1. amorphous SiO2 surface with 4.1 OH groups per nm², band of the torsion of CH3 bonded to C (mixed with the Hf-N stretch of N bonded to two C and Hf; one mode per cell) at the reacting site after the step (O)2Hf(NEtMe)2* + H2O → (O)2Hf(NEtMe)(OH)* + HNEtMe (earlier: Hf(NEtMe)4 binds at O-H and loses NEtMe as HNEtMe, then the grafted group loses NEtMe as HNEtMe to another O-H), cell area 1.5 nm²: PBEsol (remark: such values missed their lab check in r2SCAN+rVV10; one small patch, and a learned potential made the glass; the product may have lower forms) harmonic wavenumber 286 cm⁻¹